DFT results

Q: What does r2SCAN give for an H atom (of a hydroxyl; nearest O at 0.987 and 1.89 Å; its O has Zn at 2.12 Å (which has 5 O), In at 2.18 Å (5 O), In at 2.34 Å (6 O)) at interstitial H (charge +1; as a hydroxyl; nearest metals In at 2.5 Å, Zn at 2.5 Å, In at 2.6 Å, In at 2.8 Å and In at 3.0 Å) in amorphous In-Ga-Zn oxide (In:Ga:Zn = 4:1:1) (remark: such values missed their lab check, which had only other elements; a learned potential made the glass)?
A: The ²H QCC (C_Q) is 0.233 MHz and the quadrupole asymmetry parameter η is 0.06.

Q: What does PBEsol give for the band of the C-C stretch of CH bonded to two C and Ru (mixed with the bend of CH bonded to two C and Ru; the 2nd highest in wavenumber of 4 such; one mode per cell) at the reacting site after the step C5H5* → C5H4* + H* (earlier: Cp is adsorbed alone) on bare Ru(0001) surface (simulation cell of 1.0 nm²) (remark: the product may have lower forms)?
A: The ⟨d⟩ of the stretching bonds is 1.483 Å.

Q: What does PBEsol give for Zn segregant at the O-terminated Cu(111)/SiO2(0001) coincidence interface (SiO2 as α-quartz) (one impurity atom per 0.66 nm², near-coincidence match of 4:1 surface cells, in-plane rotation 0°, misfit accommodated by straining SiO2 2.8% and 2.8%) (remark: not checked against measurements; an idealized interface, with no sites tried inside the SiO2)?
A: The segregation energy at the most stable site, relative to a substitutional site in bulk Cu (negative = favorable segregation) is -0.45 eV.

Q: What does HSE06 give for a near-interface Si dangling bond (3 × N back bonds) with SH added, Si3N4 on polar GaN faces (1.0 Å deep in a-Si3N4 on N-face GaN (000-1), interface 2) (remark: one site in one model; a metastable level; a lower structure may be missing; the passivant also bonds to other atoms; the passivant doesn't stay bonded at the defect; the defect moves or rebonds away from this site; this method missed its lab check)?
A: The E(+4/+3) − E_V, with E_V of GaN is 1.42 eV.